Calculated properties

Formula; System; Functional; In 5s character of the excess-electron orbital in the relaxed anion [%]; Cl 3p character of the excess-electron orbital in the relaxed anion [%]; In 5p character of the excess-electron orbital in the relaxed anion [%]; O 2p character of the excess-electron orbital in the relaxed anion [%]; Residual weight of the relaxed anion's extra-electron orbital after projecting out the occupied free-atom shells [%]; r.m.s. radius of the attached electron's orbital in the geometry-optimised anion [angstrom]
gaseous InCl2(OPh); name: dichloro(phenoxo)indium; ωB97M-V//ωB97X-D3(BJ); 39; 21; 20; 8; 6; 2.2